AlSiSe3(0001) slab (P-31m, #162), terminated by 3 Se over Si, from the bulk band edges by r²SCAN+rVV10 => electron affinity 3.9 eV
BaNd2CoO5(100) slab (Immm, #71), terminated by BaNd2CoO5 over BaNd2CoO5, from the bulk band edges by r²SCAN+U (remark: 4f levels left out) => electron affinity 1.2 eV
La7GdO12(101) slab (I212121, #24), terminated by O over La3O3, from the bulk band edges by DFT-HSE06 => electron affinity 0.1 eV
Cs3AlGe2O7(110) slab (C2/c, #15), terminated by half a plane of Cs4O2 over Ge, from the bulk band edges by DFT-HSE06 => electron affinity -0.4 eV
alpha-Cu3V2O8 (P-1), (010) surface, ending in half a plane of Cu over O, from the bulk band edges by DFT-r2SCAN => electron affinity 5.8 eV
Mg2SnGeN4(010) slab (Pmn21, #31), terminated by Mg2N2 over SnGeN, from the bulk band edges by DFT-HSE06 => electron affinity 2.8 eV
Na2ZrGe2O7(1-10) slab (P-1, #2), terminated by O over O, from the bulk band edges by DFT-HSE06 => electron affinity 1.6 eV
AlPSe3S(001) slab (P1, #1), terminated by half a plane of P over 2 Se, from the bulk band edges by r²SCAN+rVV10 => electron affinity 4.5 eV